DFT results

compound & functional & interface energy E_int [J m-2] \\
\hline
film of WGe2 on AlAs(001) & r2SCAN & 1.46 \\